compound, system, theory, remark, intensity-weighted mean harmonic frequency [cm⁻¹]
H/Si(111) at 1 ML coverage (one H atop each surface Si), "band of the rock of CH3 bonded to C (mixed with the C-C stretch of CH3 bonded to C; rock of CH3 bonded to N; the lower in wavenumber of 2 such; 3 modes per cell) at the reacting site after the step Si-H* + Hf(NEtMe)4 → Si-Hf(NEtMe)3* + HNEtMe, cell area 1.2 nm²", rev-vdW-DF2, the product may have lower forms, 869